| Formula | Space group | Case | Functional | Remark | Energy of formation [eV] |
|---|---|---|---|---|---|
| C15 CaAl2 | #227 | neutral aluminum vacancy, supercell of 24 atoms, under calcium-rich conditions | PBEsol | - | 1.00 |
| stannite Cu2ZnGeTe4 | - | neutral copper-on-germanium antisite defect, (001) biaxial strain ε = -0.5% (indexed on the ordered crystal's axes), 32 atoms per cell, elemental reference states | PBEsol | - | 0.44 |
| ferroelectric orthorhombic hafnia | - | neutral interstitial lithium, supercell of 24 atoms, under hafnium-rich conditions | LDA | doubtful: it includes the strain energy of another functional's geometry | 1.49 |
| LAO | #140 | neutral aluminum-on-lanthanum antisite defect, supercell size: 40 atoms, reference: pure elements | MACE-MPA-0+D3(BJ) (machine-learned potential) | - | 5.60 |
| W2SeTe3 | #6 | neutral tungsten vacancy (site 3 of 4), supercell size: 24 atoms, reference: pure elements | r2SCAN+D3(BJ) | - | 2.00 |
| Mg2TiGeO6 | #146 | neutral germanium-on-titanium antisite defect, supercell size: 40 atoms, reference: pure elements | MACE-MPA-0+D3(BJ) (machine-learned potential) | - | 3.70 |
| LiFeP | #129 | neutral iron vacancy, supercell size: 24 atoms, reference: pure elements | vdW-DF-C09 | - | 1.56 |
| Cu2GaAlO4 | #12 | neutral aluminum vacancy, 32-atom supercell at +2.4% equibiaxial strain parallel to (10-10), pure elements as reservoirs | LDA | doubtful: it includes the strain energy of another functional's geometry | 10.49 |